DFT results

According to r2SCAN+rVV10, a 4-atom Sb cluster on bare RuO2(110) (unreacted with the surface) (remark: this method missed its lab check; the slab's magnetism may be an artefact) has an E_upright/heaped − E_flat of 1.08 eV. At the rev-vdW-DF2 level, Sb_5 on bare Si(100)-p(2×2) featuring buckled surface dimers, no passivation (unreacted with the surface) (remark: the same calculation in r2SCAN+rVV10 missed its lab check) shows an E_upright/heaped − E_flat of 0.43 eV. At the RPBE level, adsorbed Ag cluster of size n = 5 on Rh(111) (unreacted with the surface) (remark: the same calculation in r2SCAN+rVV10 missed its lab check) shows an E_upright/heaped − E_flat of 0.50 eV. According to RPBE, a 4-atom Ag cluster on Mo(110), with half a layer of O in threefold hollows (2×1) (unreacted with the surface) (remark: the same calculation in r2SCAN+rVV10 missed its lab check; a larger cell may hold a lower, longer shape) has an E_upright/heaped − E_flat of -0.42 eV. At the HSE06+D3(BJ)//r2SCAN+rVV10 level, a 4-atom Nb cluster on β-Si3N4(10-10) with 4.5 NH2 and 4.5 NH per nm² (unreacted with the surface) (remark: the same calculation in r2SCAN+rVV10 missed its lab check; may include a change of the surface itself; rests on an intact structure that is metastable against reacting with the surface; the flat form isn't level) shows an E_upright/heaped − E_flat of -0.45 eV. According to r2SCAN+rVV10, a 3-atom Bi cluster on bare GaAs(110) (unreacted with the surface) (remark: this method missed its lab check) has an E_upright/heaped − E_flat of 0.75 eV. According to rev-vdW-DF2, a 4-atom Ni cluster on α-cristobalite SiO2(101) with 2.4 OSiMe3 and 2.4 OH per nm² (unreacted with the surface) (remark: the same calculation in r2SCAN+rVV10 missed its lab check; may include a change of the surface itself; an atom lies within the surface; rests on an intact structure that is metastable against reacting with the surface; the flat form isn't level) has an E_upright/heaped − E_flat of -0.28 eV.